DFT results

HSE06 on r²SCAN geometries run on silicon (Fd-3m, No. 227), platinum on the silicon site at the undissociated 60° dislocation, Burgers vector 1/2⟨110⟩, line along ⟨110⟩, glide plane (111), core structure: glide set, with a 5/7 ring and its core atoms paired along the line, one defect per 15.4 Å of line (remark: the same calculation in r2SCAN missed its lab check) finished: binding energy to the dislocation (positive if they attract, charge 0) = 1.82 eV
transition-state theory on optB88-vdW//r²SCAN+rVV10 run on Cu2O(100) surface bearing 5.6 bridging OH groups per nm², representing the native oxide of copper, reaction HfCl4 → HfCl3* + Cl* at a full inhibitor layer of butylphosphonic acid (bound by BuPO3H2 + OH* → PC4H10O3* + H2O; 5.6 per nm²), 1.43 nm² cell, gas at 10 Pa (remark: not checked against measurements; a surface atom is drawn up, over an unknown barrier; from a constrained structure, not a true saddle; the final products' energy is unknown; with estimated vibrations) finished: log10 of the net rate per site in s⁻¹, ignoring competing reactions (150 °C) = -69.5, log10 of the net rate per site in s⁻¹, ignoring competing reactions (250 °C) = -56.2, log10 of the net rate per site in s⁻¹, ignoring competing reactions (350 °C) = -47.2
rev-vdW-DF2 run on TiHNF adsorbed on N/Ti-terminated TiN(100) (remark: this method missed its lab check) finished: formation energy (against Ti(s), HF(g), NH3(g) and H2(g)) = -2.56 eV
RPBE ΔSCF on r²SCAN+rVV10 geometries run on clean CoSi2(111) with the surface stacking sequence Si/Co/Si, surface Si atom (bonded to 3 Co, and to N of the adsorbate; 0.1 Å above the adsorbate-free surface's top heavy atom; one of 2 alike) beside intact adsorbed HfCp(NMe2)3, coverage 0.91 per nm² (remark: its lab check passed, but had no case like this) finished: core-level Si 2p3/2 binding energy (from the Fermi level, calibrated to one measured line) = 99.48 eV, core-level Si 2p3/2 binding-energy shift (relative to the substrate's own line) = -0.02 eV
RPBE//rev-vdW-DF2 run on the reaction CCCC(C)O* → CCCCC* + O* on Al-terminated θ-CuAl2(001) (remark: not checked against measurements; the surface itself rearranges) finished: reaction energy (each species adsorbed separately) = -1.39 eV
r²SCAN+rVV10//rev-vdW-DF2 run on Rh2Si (Pnma, No. 62), (102)-oriented surface, outer planes as cut: Rh/Rh/Si/Si at depths of 0.0/0.5/0.7/0.9 Å, axes: 5.5 × 3.9 × 7.4 Å (remark: not checked against measurements) finished: surface energy (at mid-range chemical potentials) = 2.48 J/m²
HSE run on HZO (Pc, No. 7), N-C pair (N(O)–C(O)), an ordered alloy, in its lowest form at each charge (remark: not checked against measurements) finished: change in formation energy at a hydrostatic volume change of -1.5% (charge +3, Fermi level at the valence band top) = 158 meV, change in formation energy at a hydrostatic volume change of +1.5% (charge +3, Fermi level at the valence band top) = -179 meV, change in formation energy at -2% biaxial strain in the (001) plane (charge +3, Fermi level at the valence band top) = 167 meV, change in formation energy at +2% biaxial strain in the (001) plane (charge +3, Fermi level at the valence band top) = -252 meV, change in formation energy at -1% strain under uniaxial stress along [100] (charge +3, Fermi level at the valence band top) = 124 meV, change in formation energy at +1% strain under uniaxial stress along [100] (charge +3, Fermi level at the valence band top) = -127 meV
ωB97M-V/C-PCM//B3LYP-D4 with no outer waters and a literature proton hydration energy run on reaction [ZnCl(H2O)5]⁺ ⇌ [ZnCl(OH)(H2O)2] + 2 H2O + H⁺ in aqueous solution (remark: the same calculation in ωB97M-V/SMD missed its lab check) finished: pKa at 25 °C = 6.2
DFT-LDA run on RP-type layered perovskite Sr5Ti4O13, (001) film at +1% biaxial strain, space group Cmc21, the ideal Ruddlesden-Popper cell's axes a ≤ b (remark: not checked against measurements; functionals disagree on how polar it is; the cell is polar, so this may be a frozen ferroelectric's response; its symmetry isn't settled) finished: ionic polarization from formal charges = 5.9 μC/cm²
optB88-vdW//rev-vdW-DF2 run on Mo((CH3)3CN)2(C2H5)Cl adsorbed on Mo(110) (remark: the same calculation in rev-vdW-DF2 missed its lab check; a bond is so stretched that an adsorbate may be little more than its pieces; some starts fell apart, so it may be short-lived) finished: formation energy (against Mo(s), CH4(g), NH3(g), HCl(g) and H2(g)) = 2.30 eV
r²SCAN+rVV10 run on Y-doped m-Hf0.5Zr0.5O2 (P21/c), 6.25 cat% Y, with 1.56% compensating O vacancies, clamped to the polar phase's (111) plane at +1% biaxial strain, in its own lowest orientation, one quasi-random Hf15Zr15Y2O63 cell (remark: the monoclinic phase is strongly distorted) finished: volume per cation site = 35.77 Å³, mean in-plane stress (positive if tensile) = 5.8 GPa
r²SCAN run on ceria (CeO2), substitutional P on the O site (P(O)) finished: distance from the P atom to its nearest neighbour, Ce (charge -1) = 2.56 Å, displacement of the P atom from the lattice site (charge -1) = 0.00 Å
r²SCAN+rVV10 on r²SCAN geometries run on one extra Mo atom in porous carbon-doped silicon oxide (SiCOH) with two methyl groups for each three Si, charge +1, Fermi level at mid-gap, mean over cells' lowest sites (remark: not checked against measurements; the glass is a bond-switching model) finished: solution energy (against bulk Mo) = 4.44 eV, solution energy (against a free Mo atom) = -1.55 eV
HSE06 on r²SCAN geometries run on a-In-Zn-O (cation ratio In:Zn = 1:1), O atom (neighbours Zn at 1.92 Å (which has 4 O), In at 2.20 Å (6 O), In at 2.24 Å (6 O), In at 2.24 Å (6 O); 2.43 Å from the defect) at interstitial H (charge 0; as H on metal; nearest metals Zn at 1.8 Å, Zn at 1.8 Å, In at 3.6 Å, In at 3.6 Å and Zn at 3.6 Å) (remark: a learned potential made the glass; this form is never the stable one in HSE06) finished: net s spin on the atom (in its PAW sphere) = 0.005 electrons, net p spin on the atom (in its PAW sphere) = 0.092 electrons
detailed balance with unit sticking on rev-vdW-DF2 run on CO adsorbed on the Ru (0001) facet (remark: this method missed its lab check on binding energies) finished: log10 of the desorption rate constant in s⁻¹ (200 °C) = -5.3, log10 of the desorption rate constant in s⁻¹ (300 °C) = -1.7, log10 of the desorption rate constant in s⁻¹ (400 °C) = 0.8
rev-vdW-DF2 run on chlorine abstraction from adsorbed Al(N(CH3)2)3Cl by the aluminum/nickel-terminated (110) face of NiAl to leave Al(N(CH3)2)3 and Cl on the surface finished: Al-Cl distance in the transition state (breaking bond) = 2.46 Å, magnitude of the transition state's imaginary frequency (rigid slab) = 55 cm-1, net Bader charge on the adsorbate in the transition state = -1.02 e, zero-point correction to the forward barrier = -0.06 eV